* aminated (001) facet of monoclinic HfO₂ with bridge sites occupied by NH₂ at 3.8 groups/nm² and OH at 3.8 groups/nm², reaction N-H* + SiMe3(NMe2) → N-SiMe3* + HNMe2 (SiMe3(NMe2) = (dimethylamino)trimethylsilane), lateral cell area 1.06 nm², under 10 Pa of gas: transition-state theory on r2SCAN+rVV10 (remark: this method missed its lab check on sticking probabilities; a lower path may exist; the slab has a lower form) log10 of the net rate per site in s⁻¹ at 150 °C, for this reaction in the absence of competing ones -13.4, log10 of the net rate per site in s⁻¹ at 250 °C, for this reaction in the absence of competing ones -11.3, log10 of the net rate per site in s⁻¹ at 350 °C, for this reaction in the absence of competing ones -9.9, log10 of the net rate per site in s⁻¹ at 450 °C, for this reaction in the absence of competing ones -8.8
* 2×1-reconstructed Si(100) with both atoms of each dimer terminated by one H apiece, reaction hexyne → C6H10* (in which the surface's Si-Si bond parts; hexyne = 3-hexyne), lateral cell area 1.18 nm², under 10 Pa of gas: transition-state theory on HSE06-D3(BJ)//r2SCAN+rVV10 (remark: r2SCAN+rVV10 missed its lab check on sticking probabilities; with estimated vibrations) log10 of the net rate per site in s⁻¹ at 150 °C, for this reaction in the absence of competing ones -18.0, log10 of the net rate per site in s⁻¹ at 250 °C, for this reaction in the absence of competing ones -14.7, log10 of the net rate per site in s⁻¹ at 350 °C, for this reaction in the absence of competing ones -12.5, log10 of the net rate per site in s⁻¹ at 450 °C, for this reaction in the absence of competing ones -10.8
* clean Cu(111), reaction C2H5S* → C2H5* + S* at a full inhibitor layer of ethanethiol (bound by EtSH → C2H5S* + ½ H2; 6.1 per nm²), surface cell area 1.48 nm²: transition-state theory on r2SCAN+rVV10 (remark: this method missed its lab check on layers' densities and losses; a higher saddle may lie on the way; a surface atom is also pulled from its site; the product can fall back, so it assumes a further step that takes 1 s; the products may lie far above their lowest places) log10 of the net rate per site in s⁻¹ at 150 °C, for this reaction in the absence of competing ones -8.3, log10 of the net rate per site in s⁻¹ at 250 °C, for this reaction in the absence of competing ones -6.7, log10 of the net rate per site in s⁻¹ at 350 °C, for this reaction in the absence of competing ones -5.7, log10 of the net rate per site in s⁻¹ at 450 °C, for this reaction in the absence of competing ones -4.9
* amorphous SiO2 with 4.1 OH per nm², reaction C2H5O* + H* → EtOH at a full inhibitor layer of ethanol (bound by EtOH + OH* → C2H5O* + H2O; 3.4 per nm²), 1.45 nm² cell: transition-state theory on rev-vdW-DF2//r2SCAN+rVV10 (remark: r2SCAN+rVV10 missed its lab check on layers' densities and losses; a lower path may exist; one patch of a glass that a learned potential made; the adsorbed product is no minimum; the loss may only thin the layer; the products lie above the transition state; the slab has a lower form) log10 of the net rate per site in s⁻¹ at 150 °C, for this reaction in the absence of competing ones -6.0, log10 of the net rate per site in s⁻¹ at 250 °C, for this reaction in the absence of competing ones -1.8, log10 of the net rate per site in s⁻¹ at 350 °C, for this reaction in the absence of competing ones 0.8, log10 of the net rate per site in s⁻¹ at 450 °C, for this reaction in the absence of competing ones 2.5
* a-Si₃N₄ with an areal density of 4.3 per nm² for NH₂ and 4.3 per nm² for NH, reaction AcOH → OAc* + H* (by O-H scission, opening one of the surface's Si-N bonds; AcOH = acetic acid), lateral cell area 1.16 nm², under 10 Pa of gas: transition-state theory on rev-vdW-DF2//r2SCAN+rVV10 (remark: this method missed its lab check on sticking probabilities; its edge-sharing tetrahedra may be unusually reactive; one patch of a glass that a learned potential made; the product can fall back, so it assumes a further step that takes 1 s; the slab has a lower form; with estimated vibrations) log10 of the net rate per site in s⁻¹ at 150 °C, for this reaction in the absence of competing ones -0.9, log10 of the net rate per site in s⁻¹ at 250 °C, for this reaction in the absence of competing ones -3.4, log10 of the net rate per site in s⁻¹ at 350 °C, for this reaction in the absence of competing ones -5.1, log10 of the net rate per site in s⁻¹ at 450 °C, for this reaction in the absence of competing ones -6.3
* bare TiN(100) slab, reaction C5H13O2Si* → C3H7* + C2H6O2Si* at a full inhibitor layer of trimethoxy(propyl)silane (bound by Si(nPr)(OMe)3 → SiC5H13O2* + CH3O*; 1.7 per nm²), surface cell area 1.78 nm²: transition-state theory on optB88-vdW//r2SCAN+rVV10 (remark: r2SCAN+rVV10 missed its lab check on layers' densities and losses; an unconfirmed saddle; the product can fall back, so it assumes a further step that takes 1 s; the products may lie far above their lowest places; the saddle may be that of another motion; with estimated vibrations) log10 of the net rate per site in s⁻¹ at 150 °C, for this reaction in the absence of competing ones -17.9, log10 of the net rate per site in s⁻¹ at 250 °C, for this reaction in the absence of competing ones -14.5, log10 of the net rate per site in s⁻¹ at 350 °C, for this reaction in the absence of competing ones -12.2, log10 of the net rate per site in s⁻¹ at 450 °C, for this reaction in the absence of competing ones -10.5
* OH-terminated amorphous Al₂O₃ (7.2 OH nm⁻²), reaction O-[C4H12NSi]* + MoOF4 → O-MoOF3* + [C4H12NSi]F at a full inhibitor layer of bis(dimethylamino)dimethylsilane (bound by SiMe2(NMe2)2 + H* → SiC4H12N* + C2H7N; 1.8 per nm²), less one molecule per cell,, lateral cell area 1.11 nm², under 10 Pa of gas: transition-state theory on HSE06-D3(BJ)//r2SCAN+rVV10 (remark: not checked against measurements; from a constrained structure, not a true saddle; one patch of a glass that a learned potential made; other bonds change too; the slab has a lower form; with estimated vibrations) log10 of the net rate per site in s⁻¹ at 250 °C, for this reaction in the absence of competing ones 4.2
* amorphous MoO3 with 4.1 OH per nm² (a model of molybdenum's native oxide), reaction [C6H6N]* + HfCl4 → Cl* + [C6H6N]HfCl3 at a full inhibitor layer of aniline (bound by aniline + OH* → C6H6N* + H2O; 2.7 per nm²), less one molecule per cell,, 1.46 nm² cell, gas at 10 Pa: transition-state theory on r2SCAN+rVV10 (remark: not checked against measurements; a structure isn't fully relaxed; no saddle was found; one patch of a glass that a learned potential made; the products lie above the transition state; with estimated vibrations) log10 of the net rate per site in s⁻¹ at 150 °C, for this reaction in the absence of competing ones -9.4, log10 of the net rate per site in s⁻¹ at 250 °C, for this reaction in the absence of competing ones -4.5, log10 of the net rate per site in s⁻¹ at 350 °C, for this reaction in the absence of competing ones -2.8
* OH-terminated amorphous Ta₂O₅ (4.7 OH nm⁻²), reaction O-H* + Ru(tmm)(CO)3 → O-Ru(CO)3(tmm·H)* (Ru(tmm)(CO)3 = tricarbonyl(trimethylenemethane)ruthenium) at a full inhibitor layer of trimethoxy(propyl)silane (bound by Si(nPr)(OMe)3 + H* → SiC5H13O2* + CH4O; 1.6 per nm²), less one molecule per cell,, lateral cell area 1.27 nm², under 10 Pa of gas: transition-state theory on r2SCAN+rVV10 (remark: not checked against measurements; one patch of a glass that a learned potential made; the product can fall back, so it assumes a further step that takes 1 s; the slab has a lower form; with estimated vibrations) log10 of the net rate per site in s⁻¹ at 150 °C, for this reaction in the absence of competing ones -6.2, log10 of the net rate per site in s⁻¹ at 250 °C, for this reaction in the absence of competing ones -5.9, log10 of the net rate per site in s⁻¹ at 350 °C, for this reaction in the absence of competing ones -7.2
* bare Pt(111), reaction MoO2Cl2 → MoO2Cl* + Cl* at a full inhibitor layer of 3-hexyne (bound by hexyne → C6H9* + ½ H2; 3.0 per nm²), less one molecule per cell,, 1.67 nm² cell, gas at 10 Pa: transition-state theory on r2SCAN+rVV10 (remark: not checked against measurements; from a constrained structure, not a true saddle; the product can fall back, so it assumes a further step that takes 1 s; with estimated vibrations) log10 of the net rate per site in s⁻¹ at 250 °C, for this reaction in the absence of competing ones 0.4, log10 of the net rate per site in s⁻¹ at 400 °C, for this reaction in the absence of competing ones -1.8, log10 of the net rate per site in s⁻¹ at 550 °C, for this reaction in the absence of competing ones -3.8
* clean W(110), reaction Mo(cht)(CO)3 → Mo(cht)(CO)2* + CO* (Mo(cht)(CO)3 = tricarbonyl(cycloheptatriene)molybdenum) at a full inhibitor layer of trimethoxy(propyl)silane (bound by Si(nPr)(OMe)3 → SiC5H13O2* + CH2O* + ½ H2; 2.0 per nm²), lateral cell area 1.48 nm², under 10 Pa of gas: transition-state theory on rev-vdW-DF2//r2SCAN+rVV10 (remark: not checked against measurements; from a constrained structure, not a true saddle; the inhibitors move aside, over an unknown barrier; the product can fall back, so it assumes a further step that takes 1 s; with estimated vibrations) log10 of the net rate per site in s⁻¹ at 150 °C, for this reaction in the absence of competing ones -9.7, log10 of the net rate per site in s⁻¹ at 250 °C, for this reaction in the absence of competing ones -10.0, log10 of the net rate per site in s⁻¹ at 350 °C, for this reaction in the absence of competing ones -11.3
* OH-terminated amorphous TiO₂ (4.1 OH nm⁻²), reaction [C5H5N]H* + HfCl4 → [C5H5N]HfCl3* + HCl at a full inhibitor layer of pyridine (bound by pyridine + H* → C5H6N*; 1.4 per nm²), less one molecule per cell,, lateral cell area 1.46 nm², under 10 Pa of gas: transition-state theory on rev-vdW-DF2//r2SCAN+rVV10 (remark: not checked against measurements; one patch of a glass that a learned potential made; with estimated vibrations) log10 of the net rate per site in s⁻¹ at 150 °C, for this reaction in the absence of competing ones -19.3, log10 of the net rate per site in s⁻¹ at 250 °C, for this reaction in the absence of competing ones -13.1, log10 of the net rate per site in s⁻¹ at 350 °C, for this reaction in the absence of competing ones -8.9
* clean Mo(110), reaction [C5H7O2]* + Mo(NMe2)4 → NMe2* + [C5H7O2]Mo(NMe2)3* (Mo(NMe2)4 = tetrakis(dimethylamido)molybdenum) at a full inhibitor layer of acetylacetone (enol) (bound by Hacac → C5H7O2* + ½ H2; 3.3 per nm²), less one molecule per cell,, lateral cell area 1.54 nm², under 10 Pa of gas: transition-state theory on rev-vdW-DF2//r2SCAN+rVV10 (remark: not checked against measurements; an unconfirmed saddle; the product can fall back, so it assumes a further step that takes 1 s; the reference layer relaxed to a lower form; with estimated vibrations) log10 of the net rate per site in s⁻¹ at 150 °C, for this reaction in the absence of competing ones -42.4, log10 of the net rate per site in s⁻¹ at 250 °C, for this reaction in the absence of competing ones -37.6, log10 of the net rate per site in s⁻¹ at 350 °C, for this reaction in the absence of competing ones -34.4
* model native oxide of Cu: Cu₂O(100), bridging OH coverage 5.6 per nm², reaction butanal → C4H7O* + H* (by C-H scission), lateral cell area 1.43 nm², under 10 Pa of gas: transition-state theory on optB88-vdW//r2SCAN+rVV10 (remark: r2SCAN+rVV10 missed its lab check on sticking probabilities; a by-product's leaving isn't counted; the product can fall back, so it assumes a further step that takes 1 s; with estimated vibrations) log10 of the net rate per site in s⁻¹ at 150 °C, for this reaction in the absence of competing ones -13.4, log10 of the net rate per site in s⁻¹ at 250 °C, for this reaction in the absence of competing ones -13.6, log10 of the net rate per site in s⁻¹ at 350 °C, for this reaction in the absence of competing ones -13.7, log10 of the net rate per site in s⁻¹ at 450 °C, for this reaction in the absence of competing ones -13.8
* clean Ru(10-10), reaction SiMe3(NMe2) → C5H14NSi* + H* (by C-H scission; SiMe3(NMe2) = (dimethylamino)trimethylsilane), lateral cell area 0.92 nm², under 10 Pa of gas: transition-state theory on rev-vdW-DF2//r2SCAN+rVV10 (remark: this method missed its lab check on sticking probabilities; assumes that the H is carried off; its electronic state is in doubt; r2SCAN+rVV10's magnetism here may be an artefact) log10 of the net rate per site in s⁻¹ at 150 °C, for this reaction in the absence of competing ones 4.4, log10 of the net rate per site in s⁻¹ at 250 °C, for this reaction in the absence of competing ones 4.3, log10 of the net rate per site in s⁻¹ at 350 °C, for this reaction in the absence of competing ones 4.3, log10 of the net rate per site in s⁻¹ at 450 °C, for this reaction in the absence of competing ones 4.3